amorphous SiO₂ carrying chemisorbed O-Co(CO)₂* (from CoCp(CO)2 + O-H*, CpH eliminated), 4.1 OH per nm², H2 adsorbed, simulation cell cross-section 1.45 nm²
functional: transition-state theory on optB88-vdW//r2SCAN+rVV10
remark: not checked against measurements; one patch of a glass that a learned potential made; the precursor's own reaction is doubtful; the slab has a lower form
log10(k_des/s⁻¹) for molecular desorption at 150 °C: 12.3
log10(k_des/s⁻¹) for molecular desorption at 250 °C: 12.2
log10(k_des/s⁻¹) for molecular desorption at 350 °C: 12.1
log10(k_des/s⁻¹) for molecular desorption at 450 °C: 12.0

bare TiN(100), inhibitor layer of pinacolborane (bound by HBpin → HBpin*), 1.78 nm² cell, 0.6 molecules per nm²
functional: transition-state theory on optB88-vdW//r2SCAN+rVV10
remark: r2SCAN+rVV10 missed its lab check on layers' densities and losses; its electronic state is in doubt
log10(k_des/s⁻¹) for molecular desorption at 150 °C: 0.7
log10(k_des/s⁻¹) for molecular desorption at 250 °C: 4.1
log10(k_des/s⁻¹) for molecular desorption at 350 °C: 6.4
log10(k_des/s⁻¹) for molecular desorption at 450 °C: 8.0

bare W(110), tetrakis(dimethylamido)hafnium adsorbed on a full inhibitor layer of octylphosphonic acid (bound by OctPO3H2 → PC8H18O3* + ½ H2; 5.4 per nm²), less one molecule per cell,, 1.48 nm² cell
functional: transition-state theory on optB88-vdW//r2SCAN+rVV10
remark: not checked against measurements; the reference layer relaxed to a lower form; with estimated vibrations
log10(k_des/s⁻¹) for molecular desorption at 150 °C: 11.6